Calculated properties

Calculations on a trivalent silicon defect bonded to three oxygen atoms near the interface of SiO2 on the polar faces of 4H-SiC (4.6 Å into the amorphous SiO2 from interface 1, the Si face, (0001), of 4H-SiC against SiO2, total charge 0, reaction: Si-H + HCl → Si-Cl + H2) with HISS (remark: one path at one site in one model; an end point may not be fully relaxed; the products have a lower arrangement; not checked against measurements) yield a final-state energy E_FS measured from the neutral passivated site and gas-phase HCl at infinite separation of -0.31 eV.
Calculations on a Si dangling bond with two Ge back bonds and one O back bond near the interface between a HfO2/SiO2 stack and Si0.75Ge0.25(001) strained to the Si lattice constant (0.4 Å into the Si0.75Ge0.25 from interface 4, the lower (001) face of Si0.75Ge0.25 against SiO2, total charge 0, reaction: among the atoms of Si-H + HCl, a step that breaks Si-H, O-H and Hf-Cl and forms Si-Cl and H-H) with HSE06 (remark: one path at one site in one model; the products have a lower arrangement; not checked against measurements) yield a final-state energy E_FS measured from the neutral passivated site and gas-phase HCl at infinite separation of -0.22 eV.